First-principles data

Compound, Space group, Case, Method, Result
TiAl6, C2/m, "neutral Al vacancy (next to 12 Al), 56-atom cell", r2SCAN, DOS near E_F (about ±0.4 eV) 0.587 states/eV per atom
Ag1 Hg2 In1 Te4, No. 121, "Bi_{Te} center, sublattice concentration 1/16", r2SCAN, substitution energy E_sub 1.25 eV
Ga2 Hf1 Ti2, No. 127, "(100) surface, film 14.4 angstroms in thickness", rev-vdW-DF2, work function 4.15 eV
Al4 Mn5 Ta1, No. 123, "(101) surface, film 11.7 angstroms in thickness", PBEsol, DOS near E_F (about ±0.2 eV) 0.862 states/eV per atom; degree of spin polarisation around E_F -61.32 %; largest atomic spin magnetic moment 3.600 μB